DFT results

[HSE06 on r²SCAN+rVV10 geometries] 2H-phase WSe2 (P63/mmc) with 12.5% substitution of Ta for W (dopant density 2.0×10²¹ cm⁻³), bulk layered structure, periodically repeated neutral impurities, r2SCAN+rVV10 lattice of the pure host, spin-orbit coupling not included (remark: not checked against measurements): projection of the CBM state onto Ta = 2.5 %, minority-spin CBM minus majority-spin CBM = 0.018 eV
[LAK on r²SCAN+rVV10 geometries] 2H-phase MoSe2 (P63/mmc) with 12.5% substitution of Ta for Mo (dopant density 2.0×10²¹ cm⁻³), bulk layered structure, periodically repeated neutral impurities, r2SCAN+rVV10 lattice of the pure host, spin-orbit coupling not included (remark: not checked against measurements): projection of the CBM state onto Ta = 1.6 %, minority-spin CBM minus majority-spin CBM = 0.023 eV